Computed values

[r2SCAN ΔSCF on r2SCAN+rVV10 geometries] bare monoclinic HfO2(001), C atom (in C6H15O3Si; bonded to 2 H, O and C; C-O 1.45 Å, C-C 1.51 Å; one of 2 alike) of reacted Si(OEt)4 (split into C6H15O3Si (on Hf and O) and C2H5O (on Hf)), coverage 0.95 per nm² (remark: not checked against measurements; the surface is metastable, as it has a lower form; other products may be lower): core-level C 1s binding-energy shift (relative to C bonded to 2 H, O and C in gaseous Si(OEt)4) = 0.69 eV, initial-state part of the C 1s shift (relative to C bonded to 2 H, O and C in gaseous Si(OEt)4) = 1.71 eV, final-state (screening) part of the C 1s shift (relative to C bonded to 2 H, O and C in gaseous Si(OEt)4) = -1.02 eV
[HSE06 ΔSCF on r2SCAN+rVV10 geometries] hydroxylated α-cristobalite SiO2(101) (single silanols, 4.9 OH/nm²), C atom (in C2H5OSb; bonded to 3 H and C) of the adsorbed product of the step O-Sb(OEt)2* + H → O-Sb(OEt)* + EtOH (earlier: Sb(OEt)3 binds at O-H and loses OEt as EtOH), surface coverage 0.61 nm⁻² (remark: not checked against measurements; the product may have lower forms; less sure, as electrons probably drifted into a level that the hole pulls down): core-level C 1s binding-energy shift (relative to C bonded to 3 H and C in gaseous Sb(OEt)3) = -0.50 eV
[PBEsol ΔSCF on r2SCAN+rVV10 geometries] bare (-111) surface of monoclinic ZrO2, C atom (bonded to 3 H and N; C-N 1.43 Å) of intact adsorbed Ta(NMe2)5, surface coverage 0.75 nm⁻² (remark: not checked against measurements; partly dissociated, with a bond stretched by over 18%): core-level C 1s binding-energy shift (relative to C bonded to 3 H and N in gaseous Ta(NMe2)5) = 0.02 eV